formula & symmetry & system & method & remark & result & experimental value \\
\hline
V₆Sr₅O₁₈ & Pmmm, No. 47 & - & DFT-r2SCAN & - & bulk modulus 186 GPa & - \\
CrSi₄O₁₁ & Pmc2₁, No. 26 & - & r2SCAN+U+rVV10 & - & theoretical least direct gap 1.95 eV & - \\
Ca2Ag2O3 & Pmm2 & no spin & DFT-r2SCAN & - & theoretical band gap 0.00 eV & - \\
Tc₄MoLa₅LiKO₁₈ & Pc, No. 7 & - & DFT-HSE06 & - & density 6.70 g/cm³; energy above competing phases 29 meV/atom & - \\
Pd₃Si & I4/mcm, No. 140 & - & the learned potential PET-MAD, at its own relaxed structure and not DFT's & - & volume in a learned potential, at its own relaxed structure 14.30 Å³ per atom; formation energy in a learned potential, at its own relaxed structures -0.528 eV per atom; energy above rivals in a learned potential, at its own relaxed structures 81 meV per atom & Pd3Si (Pnma): formation enthalpy = -252.3 kJ/mol, or -0.65373 eV/atom \\
Zn₃Cr₃C & Fd3̄m, No. 227 & double counting: fixed, bands: pbesol, kelvin: 600 & PBEsol+DMFT at 600 K with a fixed double counting, paramagnetic & - & paramagnet's gap by DMFT 0.0 eV; paramagnet's largest lasting local moment along one axis by DMFT 1.46 μB; largest instantaneous local moment along one axis by DMFT 2.50 μB & - \\
Mn₃LiTe₄ & Pm3̄m, No. 221 & - & DFT-r2SCAN & - & volume 24.2 Å³/atom & - \\
MoV₂O₅ & Cc, No. 9 & - & r2SCAN+U & the magnetic order is undecided & net magnetic moment 0.25 μB/atom & - \\
CuCoScF7 & P21/c & - & r2SCAN+U & - & formation energy -2.91 eV/atom & - \\
Li₄O & R3̄m, No. 166 & - & DFT-r2SCAN & - & density 1.24 g/cm³; energy above competing phases 156 meV/atom; cohesive energy 2.86 eV/atom; states at Fermi level 0.10 per eV per atom & - \\
CoNi5Si4 & P21/m & - & DFT-r2SCAN & - & formation energy -0.43 eV/atom & - \\
YVO4 & I41/amd & - & DFT-r2SCAN & - & net magnetic moment 0.00 μB/atom & - \\